First-principles data

With r2SCAN meta-GGA, we obtain for orthorhombic Co$_6$PdNi in Pmm2, No. 25 a density of 9.537 g/cm³, a mean distance to the nearest neighbour of 2.458 Å, a lattice constant a of 2.543 Å, a lattice constant b of 8.179 Å, a lattice constant c of 4.342 Å and a mean distance from the Pd site to its 12 nearest neighbours of 2.557 Å.

With DFT-LDA, we obtain for AlPSiS in P3m1 an energy of formation of -0.57 eV per atom.

With r2SCAN meta-GGA, we obtain for tetragonal MnCo$_3$Fe$_2$Ni$_2$ in P$\bar{4}$m2, No. 115 (remark: not the ground state; doubtful; without LO-TO splitting) a top optical phonon of 310 cm⁻¹.

With GGA-PBEsol, we obtain for tetragonal CdZrN$_2$ in I4$_1$/amd, No. 141 (on the lattice of MgZrN2) an elastic constant C33 of 454.3 GPa, an elastic constant C44 of 88.87 GPa, a Poisson's ratio (Hill average) of 0.339, a longitudinal speed of sound in a polycrystal of 7.393 km/s, a transverse speed of sound in a polycrystal of 3.645 km/s and an elastic Debye temperature of 543.3 K.

Calculations on CsVAs2O7 in C2 (+4.5% biaxial strain in the (010) plane) with r2SCAN meta-GGA yield a largest spin moment on one atom of 1.856 μB, an energy relative to the unstrained cell of 13.03 meV/atom and a mean in-plane stress, positive in tension of 2.626 GPa.

Calculations on triclinic C$_6$H$_2$B$_2$Cl$_2$S$_4$ in P$\bar{1}$, No. 2 with RS-DDH yield a calculated smallest direct gap of 5.224 eV.

Calculations on orthorhombic In$_5$AlN$_3$Sb$_3$ in Amm2, No. 38 with r2SCAN meta-GGA yield an energy of formation of 0.28 eV per atom.

Calculations on La4ZnPdN4 in Cmmm with SevenNet-0 (machine-learned potential) yield a volume of 18.3 Å³ per atom.

With GGA-PBEsol, we obtain for BaCoSe2O8 in R-3 (spins parallel) a volume of 13.4 Å³ per atom.

With mTASK, we obtain for SnSiTe3 in P-31m a density of states within about 0.2 eV of the Fermi level of 0.346 states/eV per atom.

Calculations on HfSnS4 in P2/m with optB88-vdW yield an energy of formation of -1.24 eV per atom.

Calculations on Pb2Sn2Se3Te in P4mm with PET-OMAD-S (machine-learned potential) yield a volume of 28.9 Å³ per atom.